Simulation summary

* Rb2Pd3P2 (C2): r2SCAN+rVV10 R at λ = 450 nm 29 %, R at λ = 550 nm 28 %, R at λ = 633 nm 41 %, R at λ = 650 nm 41 %
* Y6Ru2Al (Immm): r2SCAN R at λ = 450 nm 58 %, R at λ = 550 nm 56 %, R at λ = 633 nm 56 %, R at λ = 650 nm 57 %
* La2BiNF (I-4m2): r2SCAN R at λ = 450 nm 26 %, R at λ = 550 nm 17 %, R at λ = 633 nm 17 %, R at λ = 650 nm 19 %
* Nb2VC2 (C2/m): r2SCAN R at λ = 450 nm 49 %, R at λ = 550 nm 49 %, R at λ = 633 nm 52 %, R at λ = 650 nm 52 %
* ZrNiGa5 (P4/mmm): r2SCAN R at λ = 450 nm 54 %, R at λ = 550 nm 53 %, R at λ = 633 nm 59 %, R at λ = 650 nm 59 %
* ScPd6Ga (Cmmm): r2SCAN R at λ = 450 nm 59 %, R at λ = 550 nm 56 %, R at λ = 633 nm 57 %, R at λ = 650 nm 57 %
* Th (Fm-3m): r2SCAN R at λ = 450 nm 81 %, R at λ = 550 nm 75 %, R at λ = 633 nm 73 %, R at λ = 650 nm 74 %
* HfNbZn6 (P4/mmm): r2SCAN R at λ = 450 nm 42 %, R at λ = 550 nm 39 %, R at λ = 633 nm 46 %, R at λ = 650 nm 48 %
* Ca2MgIr2 (Immm): r2SCAN R at λ = 450 nm 43 %, R at λ = 550 nm 48 %, R at λ = 633 nm 50 %, R at λ = 650 nm 51 %
* Zr6AuSb2 (P-62m): r2SCAN R at λ = 450 nm 49 %, R at λ = 550 nm 52 %, R at λ = 633 nm 53 %, R at λ = 650 nm 53 %
* FeSi2 (C2/m): r2SCAN R at λ = 450 nm 48 %, R at λ = 550 nm 48 %, R at λ = 633 nm 47 %, R at λ = 650 nm 47 %
* La2SnSe5 (Pbam): r2SCAN+rVV10 R at λ = 450 nm 34 %, R at λ = 550 nm 32 %, R at λ = 633 nm 33 %, R at λ = 650 nm 32 %